Calculated properties

BEEF-vdW predicts that GaBrI2 (Cm, no. 8) has an incompressibility of 7 GPa.

MACE-MPA-0 (machine-learned potential) predicts that V4InSiC2 (P-6m2) has an incompressibility of 166 GPa.

PBEsol predicts that CaAsN (P2_1/m, no. 11) has an incompressibility of 66 GPa.

rVV10 gives MgHg2Cl6 (C2/m, no. 12) an incompressibility of 24 GPa.

PET-MAD-S 1.6 (machine-learned potential) gives ordered In0.5Ga0.5Sb (P2/m, no. 10) (remark: doubtful) an incompressibility of 49 GPa.

EAM (force field) predicts that NiAuAg2 (R3m) has an incompressibility of 121 GPa.

PBEsol gives Sc4HfCd (P4/mmm, no. 123) an incompressibility of 68 GPa.

rVV10 predicts that VBrCl (P3m1, no. 156) (remark: not the ground state) has an incompressibility of 28 GPa.